Simulation summary

Task: estimate the PBEsol + a Boltzmann size-effect model result for B19 MoRh (single-crystalline, (001) top surface, in-plane current with I ⟂ [010], specularity parameter p = 0 at all surfaces) (remark: not checked against measurements; its bulk resistivity comes from a calculation that missed its lab check; the lattice has imaginary phonons at 295 K in one or more functionals).
Answer: resistivity of a 5 nm wide square wire at 295 K 21.4 micro-ohm cm, resistivity of a 10 nm wide square wire at 295 K 16.5 micro-ohm cm and resistivity of a 20 nm wide square wire at 295 K 13.9 micro-ohm cm